polar orthorhombic (Pca21) HfO2 with Ca on 6.25% of the cation sites and W on 6.25% of the cation sites, stress-free, one quasi-random Hf28Ca2W2O64 cell by r2SCAN+rVV10 → Bader charge of Ca (average) 1.58 e, Bader charge of Hf (average) 2.73 e, Bader charge of W (average) 3.14 e, Bader charge of O (average) -1.34 e
wurtzite Al0.67Sc0.33N with Ca on 2.08% of the cation sites and Si on 2.08% of the cation sites, stress-free, one quasi-random Al30Sc16SiCaN48 cell by r2SCAN+rVV10 → Bader charge of Ca (average) 1.42 e